| crystal | symmetry | case | theory | remark | surface energy [J m⁻²] |
|---|---|---|---|---|---|
| (11-20)-oriented WC-type molybdenum mononitride surface | P-6m2 | slab thickness = 7.1 Å | DFT (r2SCAN) | - | 2.11 |
| In2GaAs3 | Imm2 | (100) surface, 4.2 Å film | AM05 | doubtful: it includes the strain energy of another functional's geometry | 0.43 |
| lithium hexafluorotitanate (Li2TiF6) | P4_2/mnm | (001) facet, slab thickness = 18.1 Å | SevenNet-l3i5 (machine-learned potential) | - | 0.24 |
| (010)-oriented CoMnSi surface | Pnma | slab thickness = 7.1 Å | DFT (LDA) | - | 3.00 |